Calculated properties

[r2SCAN molecular dynamics] F-Si(100)(2×1) with one Si-F bond on each dimer atom, one impact of a neutral 50 eV Ar atom, polar angle 75° from the surface normal, flight line 1.24 Å from F 1.5 Å over the top and 0.74 Å from F 1.5 Å over the top, slab temperature 0 K, depth = distance below the highest host atom, negative if above (remark: one trajectory, not a mean): total kinetic energy of the slab atoms after 98.2 fs = 2.48 eV, total kinetic energy of the slab atoms after 138.9 fs = 2.50 eV, total kinetic energy of the slab atoms after 516.9 fs = 1.89 eV
[r2SCAN molecular dynamics] rearranged amorphous Si3N4 with F and NH, one impact of a neutral 50 eV Ar atom, incident 30° off normal, on a line 1.59 Å from H 1.0 Å below the top and 1.66 Å from N 1.8 Å below the top, slab at 0 K, depth measured down from the highest host atom, negative above it (remark: one trajectory, not a mean; a learned potential made the glass): total kinetic energy of the slab atoms after 27.5 fs = 6.62 eV, total kinetic energy of the slab atoms after 28.8 fs = 8.50 eV, total kinetic energy of the slab atoms after 101.9 fs = 10.14 eV, total kinetic energy of the slab atoms after 247.8 fs = 7.50 eV, total kinetic energy of the slab atoms after 369.3 fs = 4.47 eV, total kinetic energy of the slab atoms after 531.3 fs = 2.74 eV
[r2SCAN molecular dynamics] rearranged form of amorphous Al2O3 with F, one impact of a neutral 25 eV H atom, incident along the normal, on a line that passes 1.32 Å from F 0.7 Å above the top and 1.45 Å from Al 0.5 Å below the top, slab at 0 K, depths below the host's highest atom, negative above it (remark: one trajectory, not a mean; a learned potential made the glass): total kinetic energy of the slab atoms after 61.4 fs = 1.58 eV
[r2SCAN molecular dynamics] uncovered MgO(100) substrate, one impact of a neutral 5 eV H atom, incident along the normal, aimed at a point 0.1 Å from the highest Mg atom, on a line that passes 0.10 Å from Mg at the top and 0.09 Å from O 2.1 Å below the top, slab at 0 K, depths below the host's highest atom, negative above it (remark: one trajectory, not a mean): total kinetic energy of the slab atoms after 0.3 fs = 0.00 eV, total kinetic energy of the slab atoms after 2.3 fs = 0.00 eV, total kinetic energy of the slab atoms after 4.3 fs = 0.00 eV, total kinetic energy of the slab atoms after 6.4 fs = 0.00 eV, total kinetic energy of the slab atoms after 8.7 fs = 0.19 eV, total kinetic energy of the slab atoms after 10.3 fs = 0.53 eV
[r2SCAN molecular dynamics] α-cristobalite SiO2(101) with 4.9 F per nm², one impact of a neutral 50 eV Ar atom, incident along the normal, aimed at a point 0.1 Å from the highest Si atom, on a line that passes 0.72 Å from F 1.3 Å above the top and 0.10 Å from Si 0.1 Å below the top, slab at 0 K, depths below the host's highest atom, negative above it (remark: one trajectory, not a mean): total kinetic energy of the slab atoms after 0.8 fs = 0.00 eV, total kinetic energy of the slab atoms after 5 fs = 0.00 eV, total kinetic energy of the slab atoms after 9.2 fs = 0.03 eV, total kinetic energy of the slab atoms after 13.5 fs = 1.68 eV, total kinetic energy of the slab atoms after 16.1 fs = 7.68 eV, total kinetic energy of the slab atoms after 19.2 fs = 18.45 eV
[r2SCAN molecular dynamics] bare (-111)-oriented monoclinic HfO2 surface, one impact of a neutral 25 eV Kr atom, incidence along the normal, b = 1.69 Å to O at the top and b = 0.10 Å to Hf at depth 0.9 Å below the top, aimed 0.1 Å from the highest Hf atom, slab at 0 K, depths referenced to the host's highest atom, positive below, negative above (remark: the total energy wasn't well conserved; one trajectory, not a mean): total kinetic energy of the slab atoms after 58.7 fs = 15.36 eV, total kinetic energy of the slab atoms after 76.7 fs = 12.60 eV, total kinetic energy of the slab atoms after 94.4 fs = 8.59 eV, total kinetic energy of the slab atoms after 112.7 fs = 6.82 eV, total kinetic energy of the slab atoms after 155.2 fs = 5.56 eV, total kinetic energy of the slab atoms after 615.7 fs = 5.22 eV
[r2SCAN molecular dynamics] initially bare TiN(100), after adding 8.4 O per nm², one impact of a neutral 25 eV Ar atom, incident at 90° to the surface plane, undeflected path 1.91 Å from O and 0.89 Å from N, respectively 0.2 Å above and 2.0 Å below the highest host atom, depth positive below that atom, target temperature 0 K (remark: one trajectory, not a mean): total kinetic energy of the slab atoms after 1.2 fs = 0.00 eV, total kinetic energy of the slab atoms after 7.1 fs = 0.00 eV, total kinetic energy of the slab atoms after 13 fs = 0.01 eV, total kinetic energy of the slab atoms after 19 fs = 0.13 eV, total kinetic energy of the slab atoms after 25 fs = 0.51 eV, total kinetic energy of the slab atoms after 31.2 fs = 0.87 eV
[r2SCAN molecular dynamics] (100)-oriented Si0.5Ge0.5 (2×1 surface reconstruction, termination of 1 Cl/dimer atom), one impact of a neutral 25 eV Ar atom, normal incidence, aim point 0.1 Å from the highest-lying Si, line–atom distances 0.64 Å (Cl, 1.9 Å above top) and 0.10 Å (Si, at top), 0 K slab, depth = distance below the highest host atom, negative when above (remark: one trajectory, not a mean): total kinetic energy of the slab atoms after 507.3 fs = 5.85 eV, total kinetic energy of the slab atoms after 675.3 fs = 3.62 eV